Calculated properties

- dissociation of adsorbed CH<sub>2</sub>C(CH<sub>2</sub>)CH<sub>2</sub>O into adsorbed trimethylenemethane and O on Ru(0001), tmm: trimethylenemethane: harmonic transition-state theory on RPBE//rev-vdW-DF2 log10 of the forward rate constant in s⁻¹ at 200 °C 6.5, log10 of the forward rate constant in s⁻¹ at 300 °C 7.7, log10 of the forward rate constant in s⁻¹ at 400 °C 8.6, base-10 logarithm of the per-site reverse rate constant in s⁻¹ at 300 °C and unit coverages -3.6